[HSE06 defect energies in mass action] 4H-SiC:Al ([Al] = 10^18.9 cm⁻³, growth temperature 1525 °C, anion share 1): log10 of the hole concentration in cm⁻³ = 17.74, base-10 logarithm of the compensating charge per cubic centimeter = 14.19, chemical-potential supersaturation = -0.284 eV
[DFT (PBE)] (11-20)-oriented LaIrSn surface (P-62m): surface energy σ = 1.04 J/m2
[DFT (r2SCAN)] AlOF (P21/c), (100) surface: surface energy σ = 0.74 J/m2
[B3LYP-D3(BJ) saddle energies with OrbMol vibrations in Eyring rates] HF with trifluoroacetic acid, 120 °C, 15000 Pa (remark: the pressure is the additive's, beside 1,000 Pa of HF): share of the nitride etch rate (ER) from the helper molecule = 1, log10 etch rate (nitride, nm/min) = 0.34, log₁₀(selectivity for nitride) = 8.69
[DFT (r2SCAN)] YPtP (P-6m2): formation energy per atom = -1.52 eV atom⁻¹
[DFT (r2SCAN)] CsCl-type MgTl: formation energy per atom = -0.03 eV atom⁻¹; vs measured: formation enthalpy -12 kcal/mol (298 K)
[DFT (r2SCAN)] Cs2Zr2O5 (C2/m): magnetic moment = 0.00 μ_B/atom
[DFT (r2SCAN)] CaTi(BO3)2 (R-3): cell volume per atom = 10.4 Å3/atom